First-principles data

Within r²SCAN, Ca2P3Rh7Sc [I-4m2, no. 119] is found to have a shortest Rh–P distance of 2.24 Å, a nearest-neighbour Rh–Rh distance of 2.80 Å, a shortest Sc–Rh distance of 2.80 Å and a shortest Ca–P distance of 3.03 Å. K2Te3Zr [P21/c, no. 14] was studied in r²SCAN+rVV10, where its VBM-referenced center of mass of the occupied Te 5p partial DOS equals -1.69 eV. Cr5GaSe8 [F-43m, no. 216] was studied in r²SCAN, where its μ_0M equals 0.66 T and its spin polarization at the Fermi level equals 67 %. Within r²SCAN+rVV10, Ag2Fr2SSe [P21/m, no. 11] is found to have a mean atoms-in-molecules (AIM) charge on Fr of 0.80 e, a mean atoms-in-molecules (AIM) charge on Ag of 0.13 e, a mean atoms-in-molecules (AIM) charge on Se of -0.88 e and a mean atoms-in-molecules (AIM) charge on S of -0.97 e. In3Nb13 [Amm2, no. 38] was studied in r²SCAN, where its mean atoms-in-molecules (AIM) charge on Nb equals 0.14 e and its mean atoms-in-molecules (AIM) charge on In equals -0.59 e. AsCoIn [Pmn21, no. 31] was studied in r²SCAN, where its magnitude of the In quadrupole coupling constant equals 481 MHz, its highest In NQR frequency equals 73.3 MHz, its arsenic electric field gradient (V_zz) equals 24.8 ×10²¹ V/m², its As quadrupolar asymmetry parameter η_Q equals 0.49, its magnitude of the As quadrupole coupling constant equals 186 MHz and its highest As NQR frequency equals 96.9 MHz. Within r²SCAN+rVV10, AlTe [Fmm2, no. 42] is found to have a cell volume per atom of 32 Å^3/atom. YZn11 [I41/amd] was studied in r²SCAN, where its plasma frequency ω_p equals 3.94 eV, its RMS Fermi velocity equals 6.45 ×10⁵ m/s, its product of electrical resistivity ρ and carrier mean free path λ equals 22.1 ×10⁻¹⁶ Ω m², its plasma frequency along the direction where it is lowest equals 3.64 eV, its ħω_p (max) equals 4.49 eV and its best-axis ρλ equals 18.0 ×10⁻¹⁶ Ω m².